Compound  Case  Functional  Ground-state partial charge on aluminum from Bader analysis [e]  Δq_Bader(Al) relative to the pristine bulk [e]
α-Al2O3  vacancy on the oxygen sublattice (VO), charge +2, atom: Al with 5 O at 1.78 to 1.94 Å, 2.2 Å from the defect  r2SCAN  2.48  -0.03